Simulation summary

* antifluorite dirubidium sulfide, pressurized to 3 GPa: GGA-PBE static dielectric constant 5.5
* Co1 Ge2 Ni3 Si2 (#99): PBE+rVV10L (remark: doubtful: it includes the strain energy of another functional's geometry) formation energy -0.33 eV per atom
* ordered W$_{0.5}$Mo$_{0.5}$SSe (#156): PET-MAD-S 1.6+D3(BJ) (machine-learned potential) volume 19.2 Å³ per atom
* B1 N2 Sc1 (#123), pressurized to 6 GPa: GGA-PBEsol lowest optical phonon at the zone centre (negative if imaginary) -746.8 cm⁻¹